compound & symmetry & functional & density of states N(E) averaged over approximately EF ± 0.2 eV [states/eV per atom] \\
\hline
Sc-Bi compound Sc5Bi & Cmmm, no. 65 & DFT-PBEsol & 1.557 \\